Simulation summary

HSE06 run on (010)-oriented SrTeO4 surface (P2/c), 12.1 Å thin film finished: E_vac − E_CBM = 2.7 eV